Calculated properties

Calculations on a 2D slab of PuCl₃ with r2SCAN meta-GGA yield an electron affinity of 5.49 eV.
With HLE17, we obtain for a 2D slab of GeBiSbTe₄ (both in-plane lattice constants changed by +3.6%) (remark: doubtful) an electron affinity of 6.49 eV.
With WC, we obtain for a 2D slab of CdSn₅O₆ (both in-plane lattice constants changed by +0.8%) (remark: doubtful) an electron affinity of 3.06 eV.
With r2SCAN meta-GGA, we obtain for a 2D slab of PbI₂ an electron affinity of 3.76 eV.